{"formula": "Fe2Ni6Ga", "sg": "C2/m", "xc": "r2SCAN", "Fermi-level DOS projected onto Fe 3d orbitals (per eV per Fe atom)": 0.65, "Fermi-level DOS projected onto Ni 3d orbitals (per eV per Ni atom)": 0.68, "Fermi-level DOS projected onto Ga 4s orbitals (per eV per Ga atom)": 0.070, "Fermi-level DOS projected onto Ga 4p orbitals (per eV per Ga atom)": 0.26}
{"formula": "HfCdK2S4", "sg": "P2/m", "xc": "r2SCAN", "average Bader volume of K [Å³]": 20.6, "average Bader volume of Cd [Å³]": 17.1, "average Bader volume of Hf [Å³]": 12.6, "average Bader volume of S [Å³]": 30.0}
{"formula": "MgB3O3(OH)5·5H2O", "sg": "P-1", "xc": "r²SCAN+rVV10", "energy separation between the two highest valence bands [eV]": 0.01}
{"formula": "Ga2InCa2", "sg": "C2/m", "xc": "r2SCAN", "ε2 at 0.5 eV excluding the intraband (Drude) term": 26, "ε2 at 0.75 eV excluding the intraband (Drude) term": 20, "ε2 at 1 eV excluding the intraband (Drude) term": 21, "ε2 at 1.25 eV excluding the intraband (Drude) term": 28, "ε2 at 1.5 eV excluding the intraband (Drude) term": 27, "ε2 at 2 eV excluding the intraband (Drude) term": 21}
{"formula": "ScPd2Ag", "sg": "P4/mmm", "xc": "r2SCAN", "remark": "elastically unstable", "stiffness coefficient c11 [GPa]": 142, "stiffness coefficient c12 [GPa]": 144, "stiffness coefficient c13 [GPa]": 98.8, "stiffness coefficient c33 [GPa]": 192, "stiffness coefficient c44 [GPa]": 59.3, "stiffness coefficient c66 [GPa]": 77.2}
{"formula": "Mn2NbB4", "sg": "Immm", "xc": "r2SCAN", "plasma energy ħω_p [eV]": 3.98, "root mean square (RMS) electron velocity on the Fermi surface [×10⁵ m/s]": 4.65, "ρ0λ product [×10⁻¹⁶ Ω m²]": 15.4, "ħω_p,min [eV]": 3.78, "highest plasma frequency ωp in any direction [eV]": 4.28, "figure of merit ρλ along the optimal transport axis [×10⁻¹⁶ Ω m²]": 12.8}
{"formula": "PtBa2Ge", "sg": "R3m", "xc": "r²SCAN+rVV10", "bulk modulus [GPa]": 19}
{"formula": "Ga2MoO10Se2", "sg": "Pnma", "xc": "r2SCAN", "electron band mass [m0]": 5.50}